crystal & symmetry & system & theory & avg. transverse strain ε$_T$ [%] \\
\hline
Y$_3$NiZn$_2$Al$_3$ & P$\bar{6}$2m & -1% axial strain in the [0001] direction & r2SCAN meta-GGA & 0.476 \\